Calculated properties

4H-SiC [P63mc], Mo on Si's site, 4H polytype, charge -1, spin 3/2, on the quasi-cubic site of Si, about Cs symmetry, nucleus: Mo with 4 C at 2.05 to 2.09 Å, part of the defect and with the most spin | hybrid DFT (HSE06) (remark: transition-metal guests' couplings missed their lab check; the orbital term is left out, and may be large) | ⁹⁵Mo principal hyperfine coupling constant of smallest magnitude 28.8 MHz | ⁹⁵Mo hyperfine A-tensor eigenvalue with the middle absolute value 50.5 MHz | largest-magnitude principal component of the molybdenum-95 hyperfine interaction 51.1 MHz | core contribution to the Fermi contact term of ⁹⁵Mo 11.9 MHz